LDA run on magnesium- and zirconium-codoped wurtzite GaN, with 12.5% and 12.5% of cation sites occupied, respectively, stress-free, one quasi-random Ga36Mg6Zr6N48 cell (remark: not checked against measurements) finished: electromechanical coupling coefficient k_t² = 9.7 %